[HSE06] wurtzite gallium arsenide (P63mc, no. 186), Ti-for-Ga substitution, 1 in 24 (remark: doubtful): calculated largest energy gap near the Fermi level = 1.542 eV [measured: undoped GaAs (F-43m): band gap 1.4 eV (300 K)]
[HSE06] RhNb4 (R-3m, no. 166), neutral Nb vacancy (next to 5 Nb and 3 Rh), 35-atom cell, Nb-rich (remark: doubtful: it includes the strain energy of another functional's geometry): energy of formation = 2.91 eV
[HSE06] Cu2Rh4Sc2B (I4/mmm, no. 139), C-for-B substitution, 1 in 4: ΔE_sub = 1.26 eV
[HSE06] PdPt2Cr (P4/mmm, no. 123), neutral Cr vacancy, 32-atom cell: density of states N(E) averaged over approximately EF ± 0.4 eV = 0.675 states/eV per atom, spin polarization P close to the Fermi level = 36.98 %, total magnetic moment per cell = 17.44 μ_B, maximum local spin moment = 3.524 μ_B
[HSE06] LuAgTe2 (P-421m), (100) surface, 13.7 Å film: mean NN distance = 2.834 Å, extent of the slab's atomic coordinates along the surface normal = 14.04 Å, minimum distance between any two atoms = 2.711 Å
[r2SCAN] BaSr2O (Fd-3m), Hf substituting for Sr, 1 in 16 (remark: doubtful: the cells may be in different spin or electronic states, so their differences needn't come from the stated change): ΔE_sub = -0.38 eV
[r2SCAN] potassium neodymium tungstate (C2/m, no. 12), neutral W vacancy (4-fold site), 24-atom cell: total magnetic moment per cell = 6 μ_B, maximum local spin moment = 2.681 μ_B
[PET-OMat-S (machine-learned potential)] thortveitite (Sc2Si2O7) (C2/m), As substituting for Sc, 1 in 8: ΔE_sub = 7.24 eV
[r2SCAN+rVV10] D03-ordered triiron aluminide: density of states N(E) averaged over approximately EF ± 0.4 eV = 0.758 states/eV per atom, spin polarization P close to the Fermi level = -54.77 %, maximum local spin moment = 2.627 μ_B [measured: ordered moment 2.14 μB (ordered bcc, for Fe, Fe site with eight Fe neighbours)]
[mBEEF] PtCoIr2Ge4Si4 (P2/m, no. 10): E_form = -0.34 eV per atom
[r2SCAN] FeNb3Zr2 (R-3m, no. 166), Sc-for-Nb substitution, 8.33% Sc: density of states N(E) averaged over approximately EF ± 0.4 eV = 0.854 states/eV per atom
[DSH] AlIn3Sc3N7 (R3m, no. 160), neutral Al-on-Sc antisite (site 3 of 3), 42-atom cell: calculated largest energy gap near the Fermi level = 2.649 eV, calculated E_gap (HOMO-LUMO) = 2.649 eV